ThNi2H2 (space group P6/mmm) by GGA-PBEsol => enthalpy of formation -0.4 eV atom⁻¹